Computed values

Crystal; Symmetry; System; Theory; Remark; Result
CaCuSn; Pnma; -; MGGAC; -; density of electronic states g(E) within roughly 0.4 eV on either side of the Fermi level 0.393 states/eV per atom
N4ZnZr8; P-1; -; mTASK; -; density of electronic states g(E) within roughly 0.4 eV on either side of the Fermi level 0.474 states/eV per atom
ordered Zn0.5Hg0.5Ba2CuO4; I4/mmm; -; PBEsol+D3(BJ); -; density of electronic states g(E) within roughly 0.4 eV on either side of the Fermi level 0.101 states/eV per atom
NiRhVZn(110) surface; P4mm; 7.7 Å thick film; DFT-r2SCAN; -; vacuum work function 4.8 eV
CuGe4La2Pt(010) surface; Amm2; 6.5 Å thick film; N12; doubtful: it includes the strain energy of another functional's geometry; E_surf 1.2 J/m²
LaRhNiSnAs; P4/nmm; (101) surface, 11.9 Å film; DFT-PBEsol; -; density of electronic states g(E) within roughly 0.2 eV on either side of the Fermi level 0.667 states/eV per atom
Lu8O8H5F3; R3m; -; DFT-PBEsol; -; average volume per atom 12 A^3/atom
ordered Hf0.5Zr0.5NiGe; Pmn2_1; -; DFT-r2SCAN; -; "ρ 9.626 g/cm³; mean nearest-neighbor separation 2.511 angstrom; cell length a 3.863 angstrom; unit cell dimension b 6.520 angstrom; lattice parameter c 7.293 angstrom; average nearest-neighbor distance around Hf (CN = 16) 3.035 angstrom"
Mn2Fe2Co3; I4/mmm; (101) surface, 8.2 Å film; DFT-r2SCAN; -; E_surf 2.1 J/m²
ordered Ga0.75Al0.25P; I-42m; In_Ga (site 2 of 2), 1 of 15 replaced; DFT-r2SCAN; -; substitutional energy 0.4 eV
Au2CaMg4; P4_2/mnm; V_Mg×, periodic cell with 28 atoms; MS1; -; density of electronic states g(E) within roughly 0.4 eV on either side of the Fermi level 0.401 states/eV per atom
GeLaRh(110) surface; I4_1md; 4.6 Å thick film; SevenNet-l3i5 (machine-learned potential); -; E_surf 0.9 J/m²
NbSi2Ti2; P4/mbm; -; mBEEF; -; average volume per atom 15 A^3/atom
YScZn6; P4/mmm; neutral Zn vacancy (next to 2 Sc, 4 Y and 8 Zn), 32-atom cell; HSE03; -; density of electronic states g(E) within roughly 0.4 eV on either side of the Fermi level 0.283 states/eV per atom
Hf3Co2Ni4Si6; C2/m; neutral Si-on-Co antisite, 45-atom cell, from the pure elements; OFR2; doubtful: it includes the strain energy of another functional's geometry; formation enthalpy 1.6 eV
ZrBrCl; -; neutral Cl vacancy in a sheet, 36-atom cell, from the pure elements; DFT-HSE06; doubtful: it includes the strain energy of another functional's geometry; formation enthalpy 4.0 eV
Al2Ga2In3P7; R3m; V_Ga× (site 1 of 2), 42-atom supercell, referenced to the pure elements; r²SCAN+D3(BJ)-ATM; doubtful: it includes the strain energy of another functional's geometry; formation enthalpy 3.9 eV
Nb8Rh(110) surface; I4/mmm; 20.5 Å thick film; r²SCAN+rVV10; -; E_surf 2.8 J/m²
AlFeLa2O6; I4/m; V_Al×, periodic cell with 40 atoms; DFT-PBEsol; not the ground state; "M_tot per cell 15 Bohr magnetons; largest on-site spin moment 2.883 Bohr magnetons"
Mg3Pb4Se7; C2/m; (110) surface, 8.0 Å film; DFT-PBEsol; -; E_surf 0.4 J/m²
Al2C3N3Ti8; P-3m1; -; DFT-r2SCAN; -; "cell length a 3.032 angstrom; lattice parameter c 23.43 angstrom"
Pd5Sn; Cmmm; Sn_Pd× (site 1 of 3), 36-atom host supercell, Pd-rich regime; DFT-PBEsol; -; formation enthalpy 1.8 eV
MnFe4B2P; Fmmm; Se substituting for P, 1 in 4; PET-OMat-S (machine-learned potential); -; substitutional energy 2.1 eV
HfRuSi2Zr; C2/m; -; DFT-PBEsol; -; computed band gap 0.0 eV